crystal, case, theory, remark, result
Ir2Si/Si(100) Schottky contact, -, r2SCAN with HSE06 band edges, this method failed its lab check, Schottky barrier to the conduction band 0.74 eV; Schottky barrier to the valence band 0.38 eV
Fm-3m NbN(100) on P-3m1 Ge2Sb2Te5(0001), -, r2SCAN+rVV10 with HSE06 band edges, this method failed a lab check: a barrier's change between two metals on one substrate, Schottky barrier to the conduction band -0.23 eV; Schottky barrier to the valence band 0.57 eV
Pt3Sn(111) on BN(110) (zinc blende structure), -, r2SCAN+rVV10 with HSE06 band edges, -, Schottky barrier to the conduction band 2.80 eV
a-Ti0.8La0.2O1.9 on top of MoS2 monolayer, -, r2SCAN with hybrid band edges, a learned potential made the glass; this method failed its lab check, conduction band discontinuity (Ti0.8La0.2O1.9 relative to MoS2) 1.113 eV; valence band discontinuity (hole barrier) 1.63 eV
Yb on diamond(111), -, r2SCAN with HSE06 band edges, this method failed its lab check, Schottky barrier to the conduction band 4.00 eV; Schottky barrier to the valence band 1.30 eV
hydrogen interstitial at the interface between type-A NiSi2(111) and Si(111), at a coverage of 1.95 × 10¹⁴ atoms cm⁻², DFT (r2SCAN), another sort of site lies lower; an idealized interface; this method failed its lab check, n-type Schottky barrier height 0.44 eV; hole barrier height 0.34 eV
Ag2GeO3(011) covered by Pd3S(110), -, r2SCAN+rVV10 with HSE06 band edges, this method failed a lab check: a barrier's change between two metals on one substrate, Schottky barrier to the conduction band 0.35 eV; Schottky barrier to the valence band 0.88 eV
TiNi3 on InAs(001), -, r2SCAN with HSE06 band edges, this method failed its lab check, Schottky barrier to the conduction band -0.33 eV; Schottky barrier to the valence band 0.58 eV
PdIn/Ge(111) Schottky contact, -, r2SCAN with HSE06 band edges, this method failed its lab check, Schottky barrier to the conduction band 0.69 eV; Schottky barrier to the valence band -0.04 eV
a-Hf0.8Si0.2O1.45N0.36 on top of SiGe, -, r2SCAN with hybrid band edges, a learned potential made the glass; this method failed its lab check, conduction band discontinuity (Hf0.8Si0.2O1.45N0.36 relative to SiGe) 2.209 eV; valence band discontinuity (hole barrier) 2.201 eV
Er2O2Se(01-11) covered by Ti2N(110), -, r2SCAN+rVV10 with HSE06 band edges, this method failed a lab check: a barrier's change between two metals on one substrate; 4f levels left out, Schottky barrier to the conduction band 0.31 eV; Schottky barrier to the valence band 2.66 eV
Gd3Si5 on ZnSe(001), -, r2SCAN with HSE06 band edges, this method failed a lab check: a barrier's change between two contacts on one III–V crystal; this method failed a lab check: a barrier's change between two nitrides or other such compounds on Si or Ge; 4f levels left out, Schottky barrier to the conduction band 0.81 eV; Schottky barrier to the valence band 1.49 eV
Rh3Se8/3C-SiC(100) Schottky contact, -, r2SCAN with HSE06 band edges, this method failed its lab check, Schottky barrier to the conduction band -0.10 eV; Schottky barrier to the valence band 2.32 eV
IrGe on AlGaN2(10-10), -, r2SCAN with HSE06 band edges, this method failed its lab check, Schottky barrier to the conduction band 1.46 eV; Schottky barrier to the valence band 2.73 eV
a-Si0.8Ga0.2O1.9 on top of GaP, -, r2SCAN with hybrid band edges, a learned potential made the glass; this method failed its lab check, conduction band discontinuity (Si0.8Ga0.2O1.9 relative to GaP) 2.387 eV; valence band discontinuity (hole barrier) 3.596 eV
Ir(001) on TiO2(101) (rutile structure), -, r2SCAN+rVV10 with HSE06 band edges, -, Schottky barrier to the conduction band 1.20 eV